DFT results

Formula; Space group; Theory; Net moment [μB per atom]
LuF₃ (lutetium fluoride); No. 176; r2SCAN; 0.0